DFT results

Mn3BSb (Pm-3m)
functional: r²SCAN
largest atomic moment: 3.27 μB
magnetisation: 1.67 T
size of the spin polarisation at Fermi level: 65 %
lead of parallel spins over the best other order: 59 meV per magnetic atom